Relaxed structures from a DFT study of these cases:
- N on Si's site with added H near the interface of Si3N4 on Si(001)
- N on Si's site near the interface of Si3N4 on Si(001)

They can include metastable forms and reference structures, such as a clean host or a free molecule. Learned potentials proposed many of the starting structures, and made any amorphous part.

A periodic cell (H18N73Si162, charge -3), relaxed in r2SCAN:
253
Lattice="11.5491 0 0 0 11.5491 0 0.5542 0.4135 28.1478" pbc="T T T"
N 6.84 3.549 0.013
Si 6.543 8.965 0.042
N 11.378 5.049 0.083
N 6.53 10.653 0.107
H 0.123 5.989 0.317
N 4.021 3.942 0.45
N 4.138 0.241 0.56
Si 9.695 0.468 0.798
Si 9.902 4.579 0.981
Si 9.702 8.479 0.965
Si 2.464 3.473 1.145
Si 5.624 3.811 1.209
Si 2.53 11.53 1.231
Si 2.814 7.735 1.331
Si 5.626 11.429 1.406
Si 5.205 7.84 1.546
Si 9.962 2.381 2.215
Si 2.128 5.673 2.351
Si 9.767 6.407 2.377
Si 5.886 5.814 2.508
Si 9.632 10.215 2.481
Si 5.985 1.928 2.572
Si 2.163 9.648 2.573
Si 2.261 1.812 2.7
Si 5.715 9.688 2.923
Si 8.034 2.163 3.719
Si 0.186 6.054 3.703
Si 0.197 2.146 3.788
Si 7.877 6.047 3.77
Si 0.104 9.882 3.77
Si 3.972 5.776 3.892
Si 7.827 9.848 3.948
Si 4.142 1.931 4.053
Si 3.843 9.731 4.221
Si 0.2 4.106 5.115
Si 7.947 4.075 5.116
Si 0.182 0.22 5.203
Si 7.909 0.267 5.226
Si 0.191 7.921 5.15
Si 7.868 7.884 5.24
Si 4.062 3.927 5.308
Si 3.967 7.7 5.332
Si 4.022 0.119 5.496
Si 9.848 4.047 6.52
Si 9.827 0.173 6.605
Si 2.082 4.019 6.579
Si 6.044 4.024 6.563
Si 2.042 7.829 6.634
Si 5.955 7.825 6.608
Si 9.829 7.852 6.554
Si 2.034 0.185 6.701
Si 6.033 0.177 6.692
Si 9.846 2.142 7.924
Si 9.843 5.94 7.932
Si 2.072 2.139 7.999
Si 6.015 2.142 7.987
Si 2.086 5.912 7.985
Si 6.009 5.915 7.967
Si 6.019 9.738 7.98
Si 2.102 9.75 7.992
Si 9.842 9.758 7.953
Si 4.052 2.138 9.303
Si 7.948 2.142 9.33
Si 4.057 5.923 9.297
Si 7.935 5.923 9.32
Si 4.071 9.739 9.312
Si 11.719 2.129 9.363
Si 11.729 5.909 9.35
Si 0.199 9.734 9.366
Si 7.933 9.724 9.354
Si 4.088 0.158 10.583
Si 7.971 0.173 10.618
Si 0.21 0.159 10.651
Si 4.048 4.04 10.713
Si 7.976 4.048 10.741
Si 4.062 7.81 10.714
Si 7.931 7.793 10.75
Si 11.73 4.041 10.761
Si 11.749 7.795 10.754
Si 2.183 0.183 11.932
Si 6.024 0.201 11.915
Si 6.002 4.068 12.046
Si 9.854 11.678 12.015
Si 2.13 4.062 12.101
Si 2.147 7.805 12.111
Si 5.976 7.8 12.111
Si 9.865 3.942 12.185
Si 9.84 7.759 12.151
Si 2.268 2.09 13.316
Si 6.088 2.105 13.302
Si 2.076 9.826 13.293
Si 6.049 9.85 13.277
Si 9.891 9.748 13.378
Si 10.135 1.955 13.454
Si 2.14 5.911 13.606
Si 5.928 5.888 13.59
Si 9.859 5.857 13.608
Si 8.06 1.952 14.527
Si 4.076 10.004 14.487
Si 4.19 2.257 14.662
Si 7.935 9.749 14.684
Si 11.771 10.041 14.748
Si 0.692 1.435 14.901
Si 7.867 5.811 14.952
Si 11.787 5.829 15.035
Si 4.026 5.923 15.118
Si 3.836 0.346 15.89
Si 11.765 3.56 15.979
Si 4.071 8.258 15.957
Si 7.978 11.698 15.998
N 2.083 0.656 16.09
Si 7.926 3.668 16.083
Si 7.779 7.873 16.148
Si 11.81 8.025 16.114
Si 3.991 3.752 16.547
H 9.674 9.811 17.183
Si 9.864 3.066 17.28
Si 9.76 8.308 17.298
Si 2.228 8.741 17.323
Si 5.94 11.714 17.321
Si 9.961 0.595 17.352
Si 5.871 8.548 17.425
Si 1.114 11.784 17.416
Si 6.165 3.208 17.598
Si 1.705 3.227 17.734
N 5.982 10.153 18.148
N 1.768 10.306 18.18
N 6.225 1.545 18.438
N 1.257 1.619 18.535
N 2.758 7.514 18.512
N 5.645 7.406 18.731
H 6.359 6.684 18.77
N 9.81 3.982 18.867
N 6.642 4.33 18.921
H 11.581 7.248 18.879
H 6.721 10.135 18.862
N 1.317 4.498 18.953
N 4.002 5.141 19.42
Si 4.156 6.878 19.368
Si 1.354 7.388 19.505
Si 9.828 11.178 19.516
Si 8.222 4.053 19.639
Si 9.73 8.723 19.62
N 11.017 9.896 19.662
Si 11.311 4.254 19.762
Si 1.144 10.173 19.82
Si 0.611 1.371 20.148
Si 5.355 4.322 20.145
N 8.603 10.065 20.123
Si 6.373 1.693 20.18
Si 2.451 4.923 20.226
N 10.527 0.84 20.475
N 1.665 8.778 20.531
H 9.904 1.631 20.615
N 7.788 2.618 20.614
N 5.071 2.728 20.681
N 0.435 2.947 20.713
N 1.733 6.371 20.781
H 3.938 10.247 20.887
N 1.51 11.555 20.851
N 9.206 7.763 21
N 8.361 5.05 21.062
H 6.041 8.653 21.088
N 4.145 7.198 21.173
N 10.922 5.116 21.27
N 5.944 0.577 21.491
Si 2.568 7.749 21.511
N 5.759 5.11 21.644
H 6.483 5.815 21.572
Si 8.265 9.21 21.602
Si 9.544 6.163 21.665
N 3.051 4.404 21.796
N 6.54 9.208 21.783
N 3.935 10.421 21.893
Si 8.237 3.61 21.983
Si 4.846 1.819 22.131
Si 11.201 3.555 22.069
Si 4.261 5.719 22.182
Si 2.598 11.501 22.227
Si 5.647 10.595 22.286
N 3.131 1.601 22.36
N 9.737 2.844 22.404
H 11.547 8.765 22.432
Si 2.461 3.137 22.816
H 10.978 11.614 22.788
N 11.274 7.999 23.037
N 2.385 8.096 23.103
N 0.78 3.086 23.234
N 8.914 9.552 23.23
N 9.255 6.428 23.412
N 7.925 3.83 23.712
N 8.189 0.966 23.847
N 5.407 2.053 23.798
Si 9.781 8.101 23.811
N 2.068 10.861 23.816
N 10.857 11.542 23.802
Si 9.057 2.448 23.906
N 4.192 5.962 23.897
Si 1.073 7.454 23.913
N 6.012 10.85 23.997
N 1.324 5.812 24.092
H 4.413 7.948 24.218
Si 9.193 11.097 24.161
Si 2.639 9.267 24.304
Si 6.553 0.905 24.43
N 3.051 3.55 24.359
H 0.565 5.299 24.531
Si 8.354 5.344 24.469
Si 2.798 5.223 24.73
N 4.273 8.839 24.686
Si 11.945 2.762 24.845
Si 0.761 11.556 24.768
N 7.009 6.323 24.878
Si 4.434 2.813 25.048
Si 5.463 5.657 25.003
N 10.235 2.53 25.075
N 1.376 8.451 25.313
Si 5.53 9.789 25.276
N 1.257 1.502 25.531
N 10.069 8.411 25.54
N 5.21 4.154 25.775
N 8.778 10.852 25.841
N 11.91 4.099 25.911
N 9.083 4.909 26.003
N 11.852 10.729 26.14
N 6.553 1.031 26.177
N 3.898 1.745 26.296
Si 10.268 3.743 26.25
N 6.957 8.855 26.269
Si 11.635 9.05 26.251
Si 8.793 9.24 26.341
Si 6.737 7.094 26.435
N 2.788 5.35 26.475
N 4.723 10.597 26.512
N 5.162 6.533 26.56
Si 2.282 1.729 26.931
Si 7.979 0.404 27.02
Si 5.014 0.653 26.99
H 4.025 10.052 27.001
Si 4.417 5.072 27.06
Si 1.393 4.589 27.158
H 10.209 3.273 27.631
Si 8.562 5.108 27.677
N 7.764 6.603 27.675
Si 11.977 11.086 27.821
N 9.019 1.333 27.89
N 2.039 3.193 27.928
H 2.982 8.329 28.047
N 11.586 9.253 28.016
N 2.021 11.892 27.981
H 7.736 2.996 28.107
H 8.351 7.335 28.066
N 8.825 9.019 28.051

A periodic cell (H18N73Si162, charge -2, net moment 1 μB), relaxed in r2SCAN:
253
Lattice="11.5491 0 0 0 11.5491 0 0.5542 0.4135 28.1478" pbc="T T T"
N 6.847 3.523 0.03
Si 6.566 8.941 0.029
N 11.394 5.03 0.091
N 6.562 10.628 0.122
H 0.086 5.998 0.268
N 4.027 3.95 0.451
N 4.158 0.227 0.561
Si 9.721 0.447 0.79
Si 9.739 8.456 0.938
Si 9.921 4.546 0.983
Si 2.471 3.47 1.136
Si 5.626 3.799 1.212
Si 2.55 11.521 1.227
Si 2.824 7.724 1.331
Si 5.646 11.409 1.404
Si 5.221 7.83 1.546
Si 9.975 2.353 2.219
Si 2.13 5.666 2.352
Si 9.779 6.382 2.375
Si 5.889 5.803 2.514
Si 9.652 10.183 2.471
Si 5.991 1.911 2.573
Si 2.176 9.639 2.579
Si 2.272 1.805 2.693
Si 5.726 9.674 2.929
Si 8.041 2.147 3.722
Si 0.191 6.045 3.714
Si 0.212 2.133 3.793
Si 7.885 6.039 3.776
Si 0.114 9.871 3.779
Si 3.973 5.764 3.897
Si 7.842 9.832 3.95
Si 4.148 1.916 4.054
Si 3.855 9.721 4.229
Si 0.202 4.089 5.121
Si 7.949 4.06 5.118
Si 0.181 0.213 5.211
Si 7.91 0.255 5.23
Si 0.185 7.912 5.162
Si 4.058 3.913 5.302
Si 3.967 7.688 5.338
Si 7.869 7.873 5.252
Si 4.017 0.111 5.501
Si 9.849 4.029 6.526
Si 9.823 0.169 6.619
Si 2.084 4.01 6.58
Si 6.035 4.011 6.554
Si 2.042 7.825 6.641
Si 5.953 7.816 6.624
Si 9.825 7.841 6.574
Si 2.033 0.186 6.711
Si 6.028 0.172 6.693
Si 9.845 5.914 7.944
Si 2.067 2.138 8.016
Si 5.993 2.14 7.986
Si 9.832 2.134 7.953
Si 2.086 5.903 7.988
Si 6.002 5.891 7.972
Si 2.093 9.75 8.002
Si 5.993 9.743 7.991
Si 9.827 9.756 7.971
Si 4.043 2.138 9.329
Si 7.909 2.144 9.34
Si 4.052 5.912 9.311
Si 7.93 5.885 9.325
Si 4.05 9.752 9.336
Si 11.718 2.132 9.386
Si 0.187 5.897 9.36
Si 0.19 9.732 9.376
Si 7.906 9.727 9.36
Si 4.053 0.167 10.63
Si 7.889 0.183 10.622
Si 4.036 4.041 10.743
Si 4.066 7.805 10.711
Si 7.904 7.77 10.712
Si 0.213 11.704 10.668
Si 7.923 4.03 10.789
Si 11.751 4.039 10.794
Si 11.758 7.79 10.753
Si 2.16 0.181 12.01
Si 9.808 0.175 11.955
Si 5.971 11.711 11.988
Si 5.952 4.066 12.13
Si 2.158 7.784 12.112
Si 5.988 7.753 12.1
Si 9.81 7.765 12.091
Si 2.141 4.045 12.164
Si 9.855 4.008 12.183
Si 2.211 9.788 13.324
Si 6.038 9.754 13.299
Si 9.764 9.794 13.255
Si 9.953 1.998 13.421
Si 2.159 2.07 13.433
Si 5.959 2.077 13.369
Si 2.183 5.928 13.647
Si 9.812 5.924 13.604
Si 5.874 5.916 13.665
Si 11.714 9.792 14.456
Si 7.941 1.976 14.591
Si 4.165 9.63 14.646
Si 7.93 9.751 14.696
Si 4.082 2.128 14.804
Si 0.311 1.828 14.854
Si 7.847 5.849 14.982
Si 11.765 5.993 14.969
Si 3.999 5.978 15.278
Si 4.01 11.619 15.878
Si 11.7 3.837 16.037
Si 7.974 11.696 16.02
Si 7.903 3.712 16.123
Si 11.803 8.158 16.066
Si 7.828 7.907 16.184
N 2.307 11.337 16.212
Si 3.989 3.74 16.589
Si 3.87 8.133 16.677
Si 2.058 9.722 16.9
Si 0.901 0.463 17.165
Si 9.844 3.113 17.317
H 9.698 9.851 17.31
Si 9.883 0.589 17.414
Si 9.808 8.348 17.355
Si 6.009 11.662 17.389
Si 6.004 8.54 17.58
Si 6.169 3.188 17.657
Si 1.731 3.362 17.685
N 3.327 7.332 18.249
N 1.192 10.542 18.166
N 6.153 10.153 18.265
N 1.245 1.757 18.354
H 0.597 7.585 18.35
N 6.255 1.522 18.468
N 9.839 4.017 18.893
N 1.357 4.575 18.923
N 5.984 7.377 18.891
H 6.926 10.169 18.947
N 6.689 4.282 18.972
Si 1.86 7.571 19.081
H 6.85 6.993 19.241
Si 4.481 6.774 19.4
N 4.123 5.075 19.46
Si 9.859 11.103 19.604
Si 8.262 4.03 19.676
Si 9.757 8.672 19.726
Si 11.367 4.312 19.755
Si 1.119 10.216 19.821
Si 0.67 1.417 20.025
N 11.021 9.804 20.034
N 2.183 8.969 20.124
Si 6.427 1.658 20.212
Si 5.429 4.268 20.219
Si 2.506 5.037 20.164
N 8.588 10.023 20.165
N 10.587 0.883 20.37
H 9.947 1.672 20.389
N 1.839 6.58 20.482
N 7.85 2.575 20.632
N 5.13 2.691 20.723
N 0.483 2.97 20.652
N 1.551 11.626 20.795
H 3.939 10.241 20.902
N 9.137 7.7 21.036
N 8.4 5.006 21.108
N 4.254 7.191 21.172
H 5.999 8.596 21.177
N 10.988 5.131 21.282
Si 2.68 7.864 21.323
N 6.008 0.557 21.53
Si 8.235 9.166 21.644
N 5.779 5.067 21.727
H 6.539 5.735 21.704
Si 9.575 6.13 21.705
N 2.997 4.516 21.777
N 6.521 9.178 21.833
N 3.953 10.471 21.898
Si 11.246 3.527 22.035
Si 8.291 3.558 22.008
Si 4.899 1.798 22.163
Si 4.277 5.745 22.194
Si 2.618 11.568 22.184
N 3.175 1.65 22.345
Si 5.66 10.589 22.308
N 9.796 2.811 22.414
H 11.448 8.788 22.385
Si 2.494 3.185 22.777
H 10.989 11.599 22.785
N 2.341 8.194 22.912
N 11.242 7.976 22.958
N 0.821 3.079 23.206
N 8.91 9.517 23.257
N 9.292 6.382 23.451
N 7.973 3.783 23.731
N 5.437 2.043 23.825
Si 1.093 7.481 23.778
Si 9.79 8.066 23.817
N 2.079 10.915 23.765
N 10.868 11.521 23.798
N 8.22 0.946 23.867
Si 9.114 2.413 23.919
N 4.199 6.01 23.909
N 1.359 5.849 24.038
N 6.032 10.847 24.017
H 4.389 7.935 24.21
Si 2.643 9.308 24.178
Si 9.21 11.069 24.171
N 3.087 3.581 24.329
H 0.575 5.354 24.449
Si 6.584 0.895 24.45
Si 8.378 5.299 24.492
N 4.258 8.857 24.621
Si 2.809 5.251 24.719
Si 0.783 11.57 24.747
Si 11.992 2.777 24.822
N 7.037 6.291 24.891
Si 4.448 2.821 25.045
Si 5.474 5.666 25.002
N 10.29 2.511 25.084
N 1.389 8.478 25.183
Si 5.517 9.776 25.264
N 1.286 1.512 25.524
N 10.106 8.396 25.533
N 5.219 4.163 25.777
N 11.946 4.125 25.876
N 8.811 10.835 25.858
N 9.102 4.866 26.029
N 11.902 10.724 26.12
N 6.578 1.015 26.198
Si 11.681 9.041 26.195
N 3.919 1.748 26.299
Si 10.318 3.727 26.254
N 6.98 8.834 26.279
Si 8.825 9.218 26.339
Si 6.765 7.074 26.442
N 2.799 5.365 26.469
N 4.737 10.581 26.52
N 5.178 6.544 26.563
Si 2.3 1.728 26.926
Si 5.029 0.643 26.985
H 3.996 10.061 26.971
Si 8.003 11.933 27.031
Si 1.41 4.595 27.143
Si 4.427 5.083 27.056
H 10.317 3.261 27.64
Si 8.574 5.073 27.69
N 7.781 6.573 27.692
Si 12.005 11.068 27.799
N 9.037 1.325 27.901
N 2.05 3.197 27.922
H 2.994 8.322 28.049
N 8.852 8.989 28.049
N 11.621 9.233 27.98
N 2.04 11.889 27.981
H 7.741 2.969 28.125
H 8.376 7.302 28.075

A periodic cell (H18N73Si162, charge -2, net moment 1 μB), relaxed in r2SCAN:
253
Lattice="11.5491 0 0 0 11.5491 0 0.5542 0.4135 28.1478" pbc="T T T"
N 6.849 3.542 0.019
Si 6.546 8.961 0.037
N 11.387 5.045 0.093
N 6.536 10.649 0.11
H 0.112 5.998 0.299
N 4.027 3.941 0.454
N 4.144 0.241 0.565
Si 9.701 0.463 0.796
Si 9.907 4.575 0.979
Si 9.706 8.476 0.962
Si 2.471 3.467 1.143
Si 5.63 3.806 1.208
Si 2.537 11.527 1.233
Si 2.817 7.728 1.329
Si 5.633 11.425 1.405
Si 5.211 7.838 1.545
Si 9.965 2.374 2.214
Si 2.13 5.667 2.349
Si 9.769 6.4 2.377
Si 5.887 5.811 2.506
Si 9.635 10.206 2.483
Si 5.991 1.923 2.571
Si 2.171 9.642 2.576
Si 2.268 1.809 2.703
Si 5.719 9.685 2.923
Si 8.038 2.157 3.721
Si 0.19 6.055 3.703
Si 0.203 2.145 3.788
Si 7.878 6.045 3.771
Si 0.109 9.879 3.77
Si 3.975 5.768 3.892
Si 7.83 9.844 3.951
Si 4.15 1.924 4.056
Si 3.851 9.727 4.225
Si 0.199 4.104 5.112
Si 7.946 4.071 5.113
Si 0.19 7.92 5.148
Si 0.182 0.218 5.199
Si 7.909 0.263 5.227
Si 7.87 7.88 5.24
Si 4.065 3.92 5.305
Si 3.972 7.692 5.329
Si 4.025 0.114 5.498
Si 9.846 4.046 6.516
Si 9.827 0.17 6.603
Si 2.083 4.019 6.571
Si 6.045 4.017 6.56
Si 2.046 7.829 6.627
Si 5.961 7.817 6.609
Si 9.83 7.851 6.551
Si 2.035 0.188 6.697
Si 6.035 0.172 6.693
Si 9.841 2.14 7.92
Si 9.841 5.937 7.929
Si 2.067 2.141 7.995
Si 6.015 2.137 7.986
Si 2.086 5.912 7.979
Si 6.014 5.906 7.971
Si 6.018 9.735 7.979
Si 2.101 9.75 7.987
Si 9.84 9.755 7.954
Si 4.049 2.141 9.297
Si 7.946 2.135 9.329
Si 4.057 5.926 9.296
Si 7.94 5.913 9.329
Si 11.728 5.909 9.342
Si 4.068 9.743 9.306
Si 11.715 2.132 9.357
Si 0.199 9.732 9.361
Si 7.931 9.719 9.353
Si 4.084 0.16 10.576
Si 7.967 0.168 10.615
Si 11.755 0.16 10.639
Si 4.05 4.043 10.705
Si 4.057 7.815 10.708
Si 7.924 7.789 10.748
Si 11.746 7.793 10.747
Si 7.979 4.035 10.751
Si 11.728 4.042 10.753
Si 2.179 0.182 11.924
Si 6.018 0.2 11.911
Si 6 4.069 12.045
Si 9.854 11.666 12.008
Si 2.128 4.073 12.087
Si 2.142 7.806 12.104
Si 5.97 7.802 12.11
Si 9.835 7.752 12.139
Si 9.878 3.936 12.195
Si 2.279 2.097 13.297
Si 6.086 2.104 13.296
Si 2.062 9.826 13.288
Si 6.037 9.852 13.276
Si 9.88 9.737 13.372
Si 10.135 1.933 13.46
Si 2.145 5.915 13.6
Si 5.923 5.89 13.587
Si 9.851 5.859 13.604
Si 8.056 1.953 14.529
Si 4.058 10.006 14.481
Si 4.191 2.261 14.66
Si 7.926 9.749 14.681
Si 11.755 10.031 14.741
Si 0.707 1.489 14.894
Si 7.862 5.815 14.951
Si 11.786 5.845 15.015
Si 4.025 5.925 15.118
Si 3.806 0.351 15.88
Si 11.763 3.586 15.998
Si 4.064 8.26 15.952
Si 7.968 11.698 15.996
N 2.041 0.666 16.068
Si 7.922 3.673 16.082
Si 7.773 7.876 16.147
Si 11.804 8.036 16.122
Si 3.989 3.759 16.548
H 9.658 9.816 17.183
Si 9.858 3.072 17.285
Si 9.75 8.315 17.303
Si 2.227 8.743 17.325
Si 5.923 11.724 17.323
Si 9.951 0.598 17.357
Si 5.863 8.553 17.422
Si 1.096 11.787 17.416
Si 6.165 3.211 17.603
Si 1.705 3.234 17.744
N 5.968 10.159 18.141
N 1.764 10.313 18.17
N 6.223 1.548 18.439
N 1.252 1.623 18.53
N 2.754 7.514 18.507
N 5.638 7.409 18.722
H 6.359 6.695 18.772
N 9.809 3.986 18.867
N 6.641 4.332 18.921
H 11.58 7.251 18.878
H 6.7 10.144 18.862
N 1.316 4.503 18.957
N 4 5.141 19.419
Si 4.153 6.879 19.367
Si 1.353 7.39 19.507
Si 9.829 11.178 19.521
Si 8.22 4.056 19.643
Si 9.73 8.725 19.625
N 11.02 9.898 19.657
Si 11.309 4.256 19.768
Si 1.146 10.177 19.818
Si 5.353 4.324 20.148
N 8.605 10.067 20.125
Si 0.613 1.374 20.151
Si 6.373 1.695 20.185
Si 2.451 4.926 20.232
N 10.528 0.843 20.473
N 1.67 8.783 20.526
H 9.905 1.632 20.619
N 7.789 2.62 20.613
N 5.071 2.73 20.683
N 0.437 2.949 20.715
N 1.733 6.375 20.783
N 1.513 11.558 20.847
H 3.942 10.248 20.888
N 9.206 7.764 21.001
N 8.361 5.051 21.065
H 6.038 8.649 21.096
N 4.146 7.2 21.17
N 10.923 5.116 21.273
N 5.946 0.578 21.493
Si 2.57 7.754 21.51
N 5.759 5.113 21.645
H 6.484 5.817 21.573
Si 8.265 9.211 21.606
Si 9.545 6.164 21.668
N 3.052 4.407 21.799
N 6.541 9.209 21.784
N 3.937 10.422 21.894
Si 8.239 3.61 21.986
Si 4.847 1.82 22.134
Si 11.202 3.554 22.073
Si 4.262 5.723 22.185
Si 2.601 11.502 22.227
Si 5.648 10.596 22.289
N 3.132 1.603 22.361
N 9.738 2.842 22.404
H 11.55 8.771 22.44
Si 2.463 3.139 22.819
H 10.981 11.613 22.792
N 11.276 7.998 23.037
N 2.386 8.098 23.102
N 0.782 3.085 23.237
N 8.916 9.552 23.232
N 9.257 6.428 23.413
N 7.928 3.83 23.714
N 5.408 2.052 23.802
Si 9.784 8.101 23.812
N 2.07 10.862 23.816
N 10.859 11.541 23.805
N 8.191 0.966 23.851
Si 9.059 2.447 23.908
N 4.194 5.964 23.901
Si 1.075 7.454 23.913
N 6.014 10.85 24
N 1.327 5.812 24.094
H 4.413 7.946 24.225
Si 9.196 11.097 24.164
Si 2.641 9.268 24.303
Si 6.556 0.905 24.432
N 3.053 3.55 24.362
H 0.566 5.299 24.529
Si 8.356 5.345 24.47
Si 2.8 5.223 24.733
N 4.274 8.839 24.69
Si 11.948 2.76 24.848
Si 0.764 11.555 24.769
N 7.012 6.323 24.882
Si 5.466 5.658 25.005
N 10.237 2.53 25.077
Si 4.436 2.814 25.051
N 1.379 8.45 25.314
Si 5.53 9.79 25.278
N 1.259 1.501 25.537
N 10.074 8.409 25.542
N 5.213 4.154 25.779
N 8.783 10.851 25.845
N 11.914 4.097 25.916
N 9.087 4.911 26.005
N 11.857 10.728 26.142
N 6.557 1.03 26.181
Si 11.639 9.048 26.25
N 3.901 1.746 26.302
Si 10.27 3.743 26.251
N 6.961 8.854 26.277
Si 8.798 9.238 26.342
Si 6.74 7.091 26.439
N 2.791 5.348 26.479
N 4.728 10.596 26.519
N 5.165 6.533 26.565
Si 2.284 1.727 26.934
Si 7.983 0.401 27.021
Si 5.018 0.653 26.991
H 4.019 10.057 26.996
Si 4.421 5.072 27.062
Si 1.397 4.587 27.16
H 10.203 3.271 27.631
Si 8.566 5.104 27.677
N 7.764 6.599 27.684
Si 11.981 11.083 27.82
N 9.02 1.329 27.899
N 2.041 3.192 27.936
H 2.987 8.324 28.046
N 11.591 9.251 28.019
N 2.024 11.889 27.988
H 7.747 2.99 28.113
H 8.356 7.329 28.069
N 8.829 9.014 28.055
